Simulation summary

When the reaction O-H* + Ru(tmm)(CO)3 → O-Ru(CO)3(tmm·H)* (Ru(tmm)(CO)3 = tricarbonyl(trimethylenemethane)ruthenium) on amorphous HfO₂ with 6.7 OH/nm² (1.19 nm² cell) is calculated with HSE06-D3(BJ)//r2SCAN+rVV10 (remark: not checked against measurements; one patch of a glass that a learned potential made), the final-state energy with products adsorbed, relative to reactants at infinite separation is -0.58 eV.